Computed values

We ran optPBE-vdW on a (100)-oriented PdSrSi3 surface in #107 (8.5 Å slab) (remark: doubtful: it includes the strain energy of another functional's geometry) and found that its E_surf is 0.89 J m-2. We ran PBEsol+D3(BJ) on the (110) surface of SnAu in Pm-3m (14.8 Å film) and found that its electron work function is 4.34 eV.